Calculated properties

IrPtGeSi in Pmn21, #31, (100) face, 5.4 Å thick by vdW-DF2 -> DOS within ~0.2 eV of EF 0.432 states/eV per atom